Computed values

## Mo<sub>3</sub>Ti<sub>2</sub>(11-20) surface [R-3m], 8.8 Å thick film
PBEsol results
surface energy σ: 2.59 J/m²

## AlB2PAs2 [Imm2], (100) surface, 3.5 Å film
WC results
calculated smallest direct gap: 1.516 eV

## half-Heusler NiTiSb, Sn substituting for Sb, 1/8 substitution
r2SCAN results
a-axis lattice constant: 5.909 Å
average bond length at the dopant site (4 nearest neighbors): 2.584 Å
ΔV/V (per-atom volumes): -0.084 %

## carborundum [P3m1], Cl substituting for C (site 2 of 5), 1/20 substitution
HSE06 results
remark: doubtful
net spin magnetization integrated over the cell: 0.000 μ_B
largest atomic spin magnetic moment: 0.000 μ_B

## HfSi<sub>2</sub>C<sub>3</sub>(100) surface [Imm2], 4.8 Å thick film
HISS results
calculated VBM–CBM gap: 0.75 eV

## InLa<sub>2</sub>Ge<sub>2</sub> [P4/mbm]
HSE06 results
mean density of states in a window of roughly ±0.4 eV centred on E<sub>F</sub>: 0.405 states/eV per atom

## Pt<sub>6</sub>Y<sub>2</sub>P [C2/m], neutral interstitial Pt, 36-atom simulation cell
SG4 results
mean density of states in a window of roughly ±0.4 eV centred on E<sub>F</sub>: 0.401 states/eV per atom

## In3Ga2P4As [Cm], Pb substituting for Ga (site 2 of 2), 1 in 6
r2SCAN+SOC results
remark: doubtful: it includes the strain energy of another functional's geometry
substitution energy E<sub>sub</sub>: 1.89 eV

## Ga<sub>4</sub>NiRu<sub>2</sub>La(10-10) surface [R-3m], 4.8 Å thick film
r2SCAN results
vacuum work function: 4.23 eV

## Zr2IrPtSi2 [Pmn21], (100) surface, 7.8 Å film
r2SCAN+SOC results
mean density of states in a window of roughly ±0.2 eV centred on E<sub>F</sub>: 0.655 states/eV per atom

## AlGa<sub>5</sub>As<sub>3</sub>Sb<sub>3</sub> [Cm], neutral interstitial F, 36-atom simulation cell
r2SCAN results
calculated width of the largest electronic gap close to E<sub>F</sub>: 0.634 eV
calculated HOMO-LUMO gap: 0.000 eV

## CuAsSe<sub>2</sub> [Pnma], 2D form, 2 monolayers
HSE06+D3(BJ) results
ionization potential (IP): 5.03 eV

## NaBC [P6<sub>3</sub>/mmc]
r2SCAN results
atomic volume: 9.5 A^3/atom

## RhB [P63/mmc], (10-10) surface, 5.8 Å film
PBEsol results
vacuum work function: 4.50 eV

## Ni<sub>2</sub>SrAs<sub>2</sub>O<sub>8</sub> [R-3], neutral As-on-Ni antisite defect, 52-atom supercell, elemental reference states
HSE06 results
remark: doubtful: it includes the strain energy of another functional's geometry
ΔE<sub>f</sub>: 5.84 eV

## BaNiO2, (100) film, about 14 Å thick, with S for the outermost O
r2SCAN results
mean density of states in a window of roughly ±0.2 eV centred on E<sub>F</sub>: 0.191 states/eV per atom
spin polarisation in the vicinity of the Fermi level: 33.46 %
largest atomic spin magnetic moment: 0.200 μ_B

## ordered Cs<sub>0.6</sub>Rb<sub>0.4</sub>I(100) surface [C2/m], 15.3 Å thick film
HSE06 results
E<sub>vac</sub> − E<sub>CBM</sub>: 1.69 eV

## AuTi<sub>3</sub>C [Pm-3m], Mg substituting for Ti, 1/21 substitution
HSE06 results
mean density of states in a window of roughly ±0.4 eV centred on E<sub>F</sub>: 0.283 states/eV per atom

## Nb<sub>5</sub>TaC<sub>3</sub> [R3], neutral Ta monovacancy, 36-atom simulation cell
HSE06 results
mean density of states in a window of roughly ±0.4 eV centred on E<sub>F</sub>: 0.365 states/eV per atom

## Sn2SSe3 [R-3m], sheet, 1 layer
HSE06+D3 results
cleavage energy E<sub>cl</sub>: 0.20 J/m²

## ordered ZnS<sub>0.4</sub>Se<sub>0.6</sub> [Cm], As substituting for Se (site 2 of 3), 1/9 substitution
LDA results
remark: doubtful: it includes the strain energy of another functional's geometry
substitution energy E<sub>sub</sub>: 1.92 eV

## A15 Nb3Ge [Pm-3n]
PBEsol results
mean density of states in a window of roughly ±0.4 eV centred on E<sub>F</sub>: 1.112 states/eV per atom

## barium metavanadate(010) surface [C2/m], 5.6 Å thick film
MS0 results
E<sub>vac</sub> − E<sub>CBM</sub>: 3.81 eV

## VHf<sub>2</sub>C<sub>3</sub>(110) surface [I4/mmm], 6.7 Å thick film
rev-vdW-DF2 results
vacuum work function: 3.98 eV